Calculated properties

Q: What does r2SCAN on HSE06 geometries give for a complex of a fluorine-for-oxygen substitution and a fluorine-for-oxygen substitution in α-quartz germania (P3₁21) (charge +1, spin 1/2, about C1 symmetry, nucleus: Ge with 3 O at 1.73 to 2.08 Å, part of the defect and with the most spin) (remark: this charge is never the stable one)?
A: The C_Q(⁷³Ge) is -82.1 MHz and the ∫(ρ↑ − ρ↓) dV over the atom's Voronoi cell is 0.506 electrons.

Task: estimate the HSE06 hybrid DFT result for a complex of a germanium-for-aluminum substitution and a germanium-for-aluminum substitution in alpha-aluminum oxide (R3̄c) (charge -1, spin 1/2, about C1 symmetry, nucleus: Ge with 6 O at 2.05 to 2.31 Å, part of the defect, 3.43 Å from the atom with the most spin) (remark: this charge is never the stable one).
Answer: C_Q(⁷³Ge) -19.4 MHz, η_EFG 0.42, ∫(ρ↑ − ρ↓) dV over the atom's Voronoi cell 0.002 electrons and net s-electron spin within the atom's projector augmented-wave sphere 0.001 electrons